Computed values

compound & system & method & remark & ΔE‡ (from the adsorbed state) [eV] & apparent barrier (transition state vs. separated reactants) [eV] \\
\hline
methylated amorphous SiO2 (a model of SiOCH), with 2.8 Si-CH3 and 1.4 OH per nm², carrying the product of O-H* + Ru(EtCp)(dmpd) → O-Ru(EtCp)* + Hdmpd & reaction Ru(EtCp)* + H2 → RuH* + EtCpH, 1.45 nm² cell & ωB97M-V//r²SCAN+rVV10 & not checked against measurements; from a constrained structure, not a true saddle; one patch of a glass that a learned potential made; the precursor's own reaction is doubtful; the slab may have a lower form & 0.96 & 0.49 \\